* amorphous Si52N38O10 at 2.454 g/cm³: r2SCAN with HSE06's shift (remark: a learned potential made the glass; this method failed a lab check: refractive index) RI at 633 nm 2.523